Simulation summary

Crystal	Space group	Functional	Remark	Energy of mixing from NaHf2N3 and NaZr2N3 in the P-3m1 structure [meV/atom]
Na2HfZr3N6	Cm	SOGGA	doubtful: it includes the strain energy of another functional's geometry	0.980